First-principles data

full matrix elements in PBEsol, on HSE06's bands gives RbAu [Pm-3m] (carriers: holes) a μh from full matrix elements of 280 cm²/(V s).